## CuNb8 (I4/mmm)
vdW-DF-C09 results
average DOS within approximately ±0.2 eV of the Fermi level: 1.042 states/eV per atom

## Pt4Si5V (P3m1), +1.6% biaxial strain in the (0001) plane
SCAN+rVV10 results
average DOS within approximately ±0.2 eV of the Fermi level: 0.317 states/eV per atom
strain energy per atom: 8.235 meV per atom
average in-plane normal stress (+ tensile, − compressive): 5.505 GPa

## Cl2ORu (Immm)
r²SCAN+D3(BJ) results
average DOS within approximately ±0.2 eV of the Fermi level: 0.241 states/eV per atom
average vF: 7.313 10⁵ m/s

## ordered Pd4Te0.5Se0.5 (C2), -1% biaxial strain in the (001) plane
HSE03 results
average DOS within approximately ±0.2 eV of the Fermi level: 0.521 states/eV per atom

## FeMn3Ti4 (P4/mmm)
AM05 results
average DOS within approximately ±0.2 eV of the Fermi level: 0.945 states/eV per atom

## AlIrNbNi (P42/mmc)
r2SCAN results
average DOS within approximately ±0.2 eV of the Fermi level: 0.632 states/eV per atom

## Se2Ta (Fmm2), +1% biaxial strain in the (010) plane
HSEsol+SOC results
average DOS within approximately ±0.2 eV of the Fermi level: 0.497 states/eV per atom
average vF: 3.793 10⁵ m/s

## ordered Mg0.25Cd0.25Hg0.5Te (P4mm)
BEEF-vdW results
average DOS within approximately ±0.2 eV of the Fermi level: 0.571 states/eV per atom

## Al2CoGa (Cmcm), -3% biaxial strain in the (010) plane
optB88-vdW results
average DOS within approximately ±0.2 eV of the Fermi level: 0.319 states/eV per atom

## Cd4SSb2 (I4/mmm)
r²SCAN+SOC results
average DOS within approximately ±0.2 eV of the Fermi level: 0.325 states/eV per atom

## CoNiPtSi3 (Pmm2)
LDA results
average DOS within approximately ±0.2 eV of the Fermi level: 0.546 states/eV per atom

## Al8Cu (I4/mmm), +2% biaxial strain in the (001) plane, other dimensions held
HSEsol results
average DOS within approximately ±0.2 eV of the Fermi level: 0.297 states/eV per atom
average in-plane normal stress (+ tensile, − compressive): 4.275 GPa

## ordered TiTe0.5Se0.5 (P-6m2), on the lattice of Zr2TeSe
PBEsol results
average DOS within approximately ±0.2 eV of the Fermi level: 0.680 states/eV per atom
average vF: 2.222 10⁵ m/s

## ordered K2Au2Sn0.5Ge0.5 (C2)
AM05 results
average DOS within approximately ±0.2 eV of the Fermi level: 0.252 states/eV per atom

## N4Zr5 (I4/m)
r2SCAN results
average DOS within approximately ±0.2 eV of the Fermi level: 0.459 states/eV per atom

## CaPt6Ti (P4/mmm)
PBEsol results
average DOS within approximately ±0.2 eV of the Fermi level: 0.702 states/eV per atom